At the r2SCAN+rVV10 level, Al2PAs (P3m1) shows a CBM effective mass of 0.32 mₑ.